Simulation summary

Crystal & Space group & System & Functional & Volume [Å³ per atom] \\
\hline
ordered Al$_{1.5}$In$_{0.5}$O$_3$ & R3, #146 & - & MACE-MPA-0 (machine-learned potential) & 10 \\
ordered HgS$_{0.5}$Se$_{0.25}$Te$_{0.25}$ & P3m1, #156 & -2% biaxial strain in the (11-20) plane & Stillinger-Weber (force field) & 27 \\
Ga$_2$AlAsSb$_2$ & P3m1, #156 & - & LDA & 26 \\
SnPtS2Se2 & P3m1 & +2.4% uniaxial strain along [1-100] & MACE-MPA-0+D3(BJ) (machine-learned potential) & 22 \\